Computed values

compound & case & method & energy of the S = 1 state relative to the S = 0 state [kJ/mol] \\
\hline
gaseous Ti(iPr-amd)2Cl2 & from the solid, SG P21/c, 8 formula units in the primitive cell, packing transferred from the Zr analogue (hypothetical) & r2SCAN on an unrelaxed geometry taken from a crystal & 145 \\